Calculated properties

We ran r2SCAN on Cu$_{2}$HgIn$_{2}$S$_{5}$ in Cm and found that its average phonon frequency of the Cu atoms is 108 1/cm, its average phonon frequency of the Hg atoms is 56 1/cm, its average phonon frequency of the In atoms is 122 1/cm and its average phonon frequency of the S atoms is 255 1/cm. When bixbyite-type promethium oxide is calculated with r2SCAN, the average phonon frequency of the Pm atoms is 148 1/cm and the average phonon frequency of the O atoms is 380 1/cm. We ran r2SCAN on WO$_{3}$ (tungsten trioxide) in P2$_{1}$/c and found that its average phonon frequency of the W atoms is 204 1/cm and its average phonon frequency of the O atoms is 472 1/cm. We ran r2SCAN on β-mercuric chromate and found that its average phonon frequency of the Hg atoms is 81 1/cm, its average phonon frequency of the Cr atoms is 433 1/cm and its average phonon frequency of the O atoms is 409 1/cm. When Ca$_{3}$MnO$_{4}$ in C2/m is calculated with r²SCAN+U, the average phonon frequency of the Ca atoms is 249 1/cm, the average phonon frequency of the Mn atoms is 155 1/cm and the average phonon frequency of the O atoms is 349 1/cm. When Zn2VN3 in Cmc21 is calculated with r2SCAN, the average phonon frequency of the Zn atoms is 172 1/cm, the average phonon frequency of the V atoms is 366 1/cm and the average phonon frequency of the N atoms is 535 1/cm. We ran r2SCAN on zeolite ABW-type LiZnAsO$_{4}$·H$_{2}$O and found that its average phonon frequency of the Li atoms is 429 1/cm, its average phonon frequency of the Zn atoms is 185 1/cm, its average phonon frequency of the H atoms is 1669 1/cm, its average phonon frequency of the As atoms is 330 1/cm and its average phonon frequency of the O atoms is 441 1/cm. We ran r2SCAN on Ag$_{2}$GeS$_{3}$ in Imm2 and found that its mean phonon frequency is 176 1/cm, its Θ$_{D}$ from the first moment of the phonon DOS is 337 K, its largest phonon band gap is 52 1/cm, its zero-point vibrational energy is 32.7 meV/atom and its specific heat c$_{v}$ at 298 K is 0.359 kJ/(kg K). We ran r2SCAN on CaB12H12 in C2/c and found that its average phonon frequency of the Ca atoms is 150 1/cm, its average phonon frequency of the B atoms is 725 1/cm and its average phonon frequency of the H atoms is 1384 1/cm. When ZrNiAl-type LaPdSn is calculated with r2SCAN, the average phonon frequency of the La atoms is 102 1/cm, the average phonon frequency of the Pd atoms is 95 1/cm and the average phonon frequency of the Sn atoms is 114 1/cm. We ran r2SCAN on SrLa$_{3}$V$_{4}$O$_{16}$ in P-4m2 and found that its average phonon frequency of the Sr atoms is 141 1/cm, its average phonon frequency of the La atoms is 123 1/cm, its average phonon frequency of the V atoms is 388 1/cm and its average phonon frequency of the O atoms is 393 1/cm. When InGa2N3 in Cc is calculated with r2SCAN, the average phonon frequency of the In atoms is 167 1/cm, the average phonon frequency of the Ga atoms is 234 1/cm and the average phonon frequency of the N atoms is 566 1/cm.